amorphous HfO2 (OH density 6.7 nm⁻²) bearing the surface product of Mo(CO)6 → Mo(CO)5* + CO, H2 adsorbed, 1.19 nm² cell
functional: r2SCAN+rVV10
remark: not checked against measurements; one patch of a glass that a learned potential made
adsorption energy for molecular (undissociated) adsorption, negative if favourable: -0.11 eV

alpha-Al2O3, migration of the Ga interstitial, path: the lowest for long-range travel, charge +1
functional: r2SCAN meta-GGA
remark: a rival form or path lies close; not checked against measurements
activation volume for migration (positive when the barrier increases with pressure): -0.1 Å3
strain derivative of the migration barrier for biaxial strain in the (001) plane (tensile positive): -3 meV/%
smallest signed change in migration barrier per unit tensile strain over all orientations, uniaxial stress along [100]: -60 meV/%
upper limit over orientations of the slope of hopping barrier versus tensile strain, uniaxial loading along [100]: 41 meV/%

pristine GaN (10-10) facet, surface N atom (bonded to H and 3 Ga; level with the adsorbate-free surface's top heavy atom) beside reacted H2S (split into SH (on Ga) and H (on N)), coverage 1.01 per nm²
functional: HSE06 ΔSCF on r2SCAN+rVV10 geometries
remark: its lab check passed, but had no case like this; other products may be lower
N 1s XPS peak position on a binding-energy scale zeroed at the adsorbate-free surface's vacuum level and calibrated with one measured line: 402.73 eV
nitrogen 1s core-electron binding energy shift (ΔCEBE) from the same level in the substrate: 0.94 eV

(010) YF3, reaction Y* + F* + Hacac(g) → Y(acac)* + HF(g) at a top Y atom (originally bonded to 8 F), 1.66 nm² cell
functional: rev-vdW-DF2//r2SCAN+rVV10
remark: not checked against measurements
ligand-uptake reaction energy: 0.02 eV

a-InGaZnO (In:Ga:Zn = 2:1:1), O atom (bonded to 1 In and 2 Ga; to 1 In, 2 Ga and 1 Zn without the defect; 2.46 Å from the defect) at an O vacancy holding two H (charge +2; as one H on metal and a hydroxyl; the missing O was bonded to 1 In, 1 Ga and 1 Zn; nearest metals Ga at 1.8 Å, Zn at 2.1 Å, In at 2.1 Å, Ga at 3.0 Å and Zn at 3.6 Å)
functional: r2SCAN meta-GGA
remark: such values missed their lab check; a learned potential made the glass; includes a lasting rearrangement of the glass
¹⁷O quadrupole coupling constant (C_Q): 4.77 MHz
η (EFG): 0.66

nitrided SiO2/Si(001), Si dangling bond (backed by three Si, a model of the Pb1 centre) with added H near the interface, 0.6 Å into the Si from interface 2
functional: HISS
remark: one site in one model; a lower structure may be missing; the same calculation in HSE06 missed its lab check
E_bind of H (isolated-atom reference, positive = stable against loss of the atom), same charge 0 with and without the atom: 3.56 eV
H detachment energy to a free atom (electron chemical potential at the Si valence band top, positive if bound): 3.56 eV
hydrogen binding energy referenced to the free atom for a Fermi level in the middle of the silicon band gap (positive when bound): 3.56 eV
H binding energy with respect to the isolated atom, Fermi energy at the conduction-band edge of Si (positive if binding is favourable): 3.39 eV

SiH2(NMe2)2 adsorbed on TiN(111), with a full layer of NH in the places of the next N, coverage 1.08 per nm², intact
functional: vdW-DF2
remark: not checked against measurements; an idealized termination
Ead (negative values indicate attraction to the surface): -0.50 eV

m-ZrO2 (100) slab in vacuum (P21/c, 6 cation layers), with 1 × (O added as a peroxide) on each face per 28 Å² cell
functional: one-shot HSE06 on r2SCAN+rVV10 orbitals and geometries
remark: this method missed its lab check; the k-mesh can miss a band edge
ionization energy (IE) from the bulk VBM to the mean vacuum level of the two faces: 8.62 eV

interstitial H in a non-crystalline In-Ga-Zn mixed oxide (In:Ga:Zn = 5:1:3 by moles of metal), 168-atom sample no. 6, Fermi level at the conduction band minimum, against ½H2
functional: r2SCAN meta-GGA
remark: a learned potential made the glass; not checked against measurements
min. E_f over sites (charge state +1): -1.50 eV
lowest formation energy over sites at charge -1, considering only hydride configurations at -1: 1.08 eV

an isolated pair of neutral Zr and Hg atoms, lowest electronic state found, relative to the separate atoms
functional: scalar-relativistic LDA
remark: not checked against measurements
two-body interaction energy at 2.4 Å separation: -0.383 eV
two-body interaction energy at 2.6 Å separation: -0.796 eV
two-body interaction energy at 2.8 Å separation: -0.859 eV

amorphous Ga-Zn oxide (Ga:Zn = 2:1), O atom (neighbours Ga at 1.81 Å (which has 4 O), Ga at 1.86 Å (3 O), Zn at 1.98 Å (5 O); 2.92 Å from the defect) at an O vacancy (charge +1; the missing O was bonded to 2 Ga and 2 Zn; nearest metals Ga at 1.8 Å, Zn at 2.1 Å, Ga at 2.4 Å, Zn at 2.5 Å and Ga at 3.4 Å)
functional: HSE06 on r2SCAN geometries
remark: not checked against measurements; a learned potential made the glass; this form is never the stable one in HSE06
¹⁷O isotropic hfcc: -52.5 MHz
¹⁷O hyperfine tensor eigenvalue closest to zero: -41.9 MHz
intermediate-magnitude ¹⁷O A-tensor principal component: -42.3 MHz
largest-magnitude principal value of the ¹⁷O hyperfine tensor: -73.2 MHz

the reaction COH* → OH* + C* on Al/Co-terminated CoAl(110)
functional: optB88-vdW//rev-vdW-DF2
remark: not checked against measurements
reaction energy relative to isolated adsorbed species, without coadsorbate interactions: -0.27 eV